With DFT (PBEsol), we obtain for Mn$_3$N (P$\bar{6}$m2) a bulk elastic modulus of 341 GPa.
With DFT (PBEsol), we obtain for Nb$_3$W$_6$Mo$_2$ (C2/m) a bulk elastic modulus of 277 GPa.
With SevenNet-l3i5+D3(BJ) (machine-learned potential), we obtain for Se$_2$F (C2/m) a bulk elastic modulus of 33 GPa.
Calculations on SrAuO$_2$ (R$\bar{3}$m) with MACE-MPA-0 (machine-learned potential) yield a bulk elastic modulus of 52 GPa.
With DFT (r2SCAN), we obtain for WRu$_6$Ti$_5$ (Cmmm) a bulk elastic modulus of 244 GPa.
Calculations on Mg$_3$Pt$_2$In$_2$ (R$\bar{3}$m) (in the unit cell of Mg$_3$Ni$_2$In$_2$) with hybrid DFT (HSE06) yield a bulk elastic modulus of 132 GPa.
With DFT (PBEsol), we obtain for TiZnCd2 (No. 123) a bulk elastic modulus of 97 GPa.
Calculations on In$_6$Te$_2$S (C2/m) with PET-OMat-S (machine-learned potential) yield a bulk elastic modulus of 18 GPa.